First-principles data

- clean (0001) surface of ruthenium, surface Ru atom (bonded to 9 Ru, and to N and Hf of the adsorbate; 0.2 Å above the adsorbate-free surface's top heavy atom; one of 2 alike) beside intact adsorbed Hf(NEtMe)4, 0.63 nm⁻² coverage: r2SCAN on r2SCAN+rVV10 geometries ground-state q_Bader(Ru) -0.06 e, Ru Bader charge (core-hole state, incl. hole charge) -0.31 e
- bare RuAl(110) surface, surface Ru atom (bonded to H, 6 Al and 4 Ru; level with the adsorbate-free surface's top heavy atom) beside intact adsorbed Ru(EtCp)2, 1.00 nm⁻² coverage: r2SCAN on r2SCAN+rVV10 geometries (remark: partly dissociated, with a bond stretched by over 18%; at best metastable, as a reacted form is lower) ground-state q_Bader(Ru) -1.75 e, Ru Bader charge (core-hole state, incl. hole charge) -1.57 e